Crystal  System  Method  Average bond distance between Ni and the amine N of the ligand [angstrom]  Mean bond length from Ni to the ligand's alcohol OH [Å]  Average Ni–OH₂ bond length [angstrom]  Total number of HBs donated to the outer solvating waters  Hydrogen-bond number N_HB (donor: outer waters, acceptor: solute)
[Ni(C2H7NO)(H2O)4]²⁺ in aqueous solution  octahedral, triplet, ligand bound by 1 alcohol OH and 1 amine N, protonated at coordinated alcohol O; ligand, in any protonation state: ethanolamine  B3LYP-D4/C-PCM with 12 explicit outer waters  2.075  2.143  2.115  9  4